DFT results

| compound | space group | method | ρ [g/cc] | mean nearest-neighbor separation [angstrom] | lattice constant a [angstrom] | c-axis lattice parameter [angstrom] | mean first-shell distance at the V site [angstrom] |
|---|---|---|---|---|---|---|---|
| HfV2WN2 | P4mm, No. 99 | GGA-PBEsol | 11.85 | 2.089 | 3.073 | 7.303 | 2.041 |